Calculated properties

## substitutional fluorine impurity (F_O) in low-density (5.24 g cm⁻³) amorphous InGaZnO4, O site, first coordination shell in the undefected structure: 2 Ga (1.86, 1.88 Å) + 1 Zn (2.04 Å)
DFT (r2SCAN) results
remark: a learned potential made the glass; not checked against measurements; one site in one model; a lower form exists
Fermi level, counted upwards from the conduction band minimum, at which the ion takes two electrons and parts into a neutral O vacancy and a distant ion (charge +1): 0.82 eV